Calculated properties

formula & system & method & remark & mean bond length of Gd [Å] & shortest bond of Gd [Å] & effective coordination number of Gd & largest displacement of Gd from its ideal site [Å] & mean bond length of Ti [Å] & shortest bond of Ti [Å] \\
\hline
anatase TiO$_{2}$:Gd (2 Gd replacing Ti, 1 O vacancy, 16-formula-unit cell) & relaxed to zero stress, lowest-energy configuration sampled, SG P1 & r2SCAN+rVV10 & not checked against measurements; the anatase cell is probably only metastable & 2.246 & 2.120 & 5.7 & 0.10 & 1.928 & 1.738 \\